Computed values

HSE06@PBE gives Na2Te (P63/mmc) a calculated bandgap energy of 1.6 eV.
PBEsol predicts that ordered Mg0.5Zn0.5O (P-4m2, tetragonal) (at 12 GPa) has a relative volume change of -7.473 %.